Simulation summary

With PBE+D3, we obtain for tetragonal PbBi (P4/mmm) a bulk elastic modulus of 45 GPa.

With WC, we obtain for a two-dimensional crystal of Sb2SeTe2 (biaxially strained in plane by +0.8%) (remark: doubtful) an ionisation energy of 5.02 eV.